Simulation summary

1. InGaNAs(010) surface (Cm), t_film = 7.4 Å: r2SCAN meta-GGA electron affinity χ 4.4 eV
2. Na₂Li₂CaBi₂(11-20) surface (R-3m), t_film = 12.3 Å: DFT-LDA electron affinity χ 3.5 eV
3. AgAuCl₄ (silver tetrachloroaurate), neutral vacant Cl site (1-fold site) in a sheet, 36 atoms/cell: HISS electron affinity χ 5.6 eV
4. KH₂N(010) surface (P2₁2₁2), t_film = 10.5 Å: r2SCAN meta-GGA electron affinity χ 0.7 eV
5. Ga₃Al₂NP₄(010) surface (Cm), t_film = 7.5 Å: HISS electron affinity χ 3.8 eV
6. Pb₃Sn₂SeTe₄(100) surface (I4/mmm), t_film = 8.9 Å: HSE06 hybrid DFT electron affinity χ 3.8 eV
7. KTlCl₄(001) surface (I4₁/a), t_film = 11.3 Å: r2SCAN meta-GGA electron affinity χ 5.1 eV
8. Ga3AlN4 (R3m), (11-20) surface, 6.3 Å film: optB88-vdW electron affinity χ 4.0 eV